Within r2SCAN with HSE06 band edges, P on Al's site in YAG (Y3Al5O12) (space group Ia-3d) (on the 24d site with 4 O neighbours at a mean 1.77 Å, with the pure elements as reservoirs) (remark: not checked against measurements) is found to have a defect formation enthalpy with the Fermi energy at midgap of 2.00 eV and a stable charge state q at midgap E$_{F}$ of 2 e.

Ge at the Si position (GeSi) in Si$_{2}$CN$_{4}$ (space group Aea2) (Δμ$_{i}$ = 0 for all elements, relative to the elemental phases) was studied in r2SCAN with HSE06 band edges (remark: not checked against measurements), where its defect formation enthalpy with the Fermi energy at midgap equals 2.86 eV and its stable charge state q at midgap E$_{F}$ equals 0.00 e.

Within rev-vdW-DF2 with HSE06 band edges, Ru at the Ga position (RuGa) in CuAu-I GaAlAs$_{2}$ (ordered compound, μ$_{i}$ set to the pure elements) (remark: not checked against measurements) is found to have a defect formation enthalpy with the Fermi energy at midgap of 2.52 eV and a stable charge state q at midgap E$_{F}$ of 1 e.

As on Ge's site in GeSi3 (space group P-4m2) (an ordered alloy, with the pure elements as reservoirs) was studied in rev-vdW-DF2 with HSE06 band edges (remark: not checked against measurements), where its defect formation enthalpy with the Fermi energy at midgap equals 0.12 eV and its stable charge state q at midgap E$_{F}$ equals 1 e.

S at the O position (SO) in cuprite Cu$_{2}$O (Δμ$_{i}$ = 0 for all elements, relative to the elemental phases) was studied in HSE06 (remark: not checked against measurements), where its defect formation enthalpy with the Fermi energy at midgap equals 1.16 eV, its stable charge state q at midgap E$_{F}$ equals 0.00 e and its E$_{form}$ at the VBM (q = 0) equals 1.16 eV.

Within HSE06, As at the P position (AsP) in zincblende AlP (space group F$\bar{4}$3m) (Δμ$_{i}$ = 0 for all elements, relative to the elemental phases) (remark: not checked against measurements) is found to have a defect formation enthalpy with the Fermi energy at midgap of 0.29 eV, a stable charge state q at midgap E$_{F}$ of 0.00 e and an E$_{form}$ at the VBM (q = 0) of 0.29 eV.

Within HSE06, interstitial Fe in alpha-Si3N4 (space group P31c) (with the pure elements as reservoirs) (remark: a lower state may be missing; a hybrid suits this metal reservoir poorly; not checked against measurements) is found to have a defect formation enthalpy with the Fermi energy at midgap of 2.48 eV, a stable charge state q at midgap E$_{F}$ of 1 e, an E$_{form}$ at the VBM (q = +2) of -2.55 eV, an E$_{form}$ at the VBM (q = +1) of -0.58 eV, an E$_{form}$ at the VBM (q = -1) of 9.30 eV and an E$_{form}$ at the VBM (q = -3) of 19.41 eV.

Y at the Zr position (YZr) in monoclinic ZrO$_{2}$ (space group P2$_{1}$/c) (Δμ$_{i}$ = 0 for all elements, relative to the elemental phases) was studied in HSE06 (remark: a hybrid suits this metal reservoir poorly; not checked against measurements), where its defect formation enthalpy with the Fermi energy at midgap equals 0.84 eV, its stable charge state q at midgap E$_{F}$ equals -1 e and its E$_{form}$ at the VBM (q = -1) equals 3.48 eV.

Within rev-vdW-DF2 with HSE06 band edges, S at the N position (SN) in w-InN (Δμ$_{i}$ = 0 for all elements, relative to the elemental phases) (remark: an unsure finite-size correction; not converged with the cell's size; not checked against measurements) is found to have a defect formation enthalpy with the Fermi energy at midgap of -1.62 eV and a stable charge state q at midgap E$_{F}$ of 1 e.

Te at the C position (TeC) in 3C-SiC (space group F$\bar{4}$3m) (Δμ$_{i}$ = 0 for all elements, relative to the elemental phases) was studied in HSE06 (remark: not checked against measurements), where its defect formation enthalpy with the Fermi energy at midgap equals 5.70 eV, its stable charge state q at midgap E$_{F}$ equals 2 e, its E$_{form}$ at the VBM (q = +2) equals 3.47 eV, its E$_{form}$ at the VBM (q = +1) equals 5.34 eV and its E$_{form}$ at the VBM (q = 0) equals 7.51 eV.

B on Ge's site in diamond-cubic Ge (space group Fd-3m) (with the pure elements as reservoirs) was studied in r2SCAN with HSE06 band edges (remark: an unsure finite-size correction; not checked against measurements), where its defect formation enthalpy with the Fermi energy at midgap equals 0.69 eV and its stable charge state q at midgap E$_{F}$ equals -1 e.

Within HSE06, C at the N position (CN) in hexagonal GaN (Δμ$_{i}$ = 0 for all elements, relative to the elemental phases) (remark: not checked against measurements) is found to have a defect formation enthalpy with the Fermi energy at midgap of 3.18 eV, a stable charge state q at midgap E$_{F}$ of -1 e, an E$_{form}$ at the VBM (q = +1) of 3.81 eV, an E$_{form}$ at the VBM (q = 0) of 4.00 eV and an E$_{form}$ at the VBM (q = -1) of 4.79 eV.